Calculated properties

Within r2SCAN+rVV10, monoclinic NbTeI₃ in P2/c is found to have an elastic tensor component C44 of 2.9 GPa, an elastic tensor component C55 of 8.8 GPa, an elastic tensor component C66 of 1.9 GPa, an elastic tensor component C15 of -1.5 GPa, an elastic tensor component C25 of 1.0 GPa and an elastic tensor component C35 of -5.5 GPa.
Within r2SCAN+rVV10, tetragonal Mn₂Ca₂Si₂C in I4/mmm is found to have an incompressibility of 72 GPa.